Computed values

Calculations on Mo4S2TeSe5 (No. 6) with PET-OMat-S (machine-learned potential) (remark: doubtful: it includes the strain energy of another functional's geometry) yield a mixing energy relative to Mo2STe3 and Mo2SSe3 in the Pmn21 structure of 6.061 meV per atom.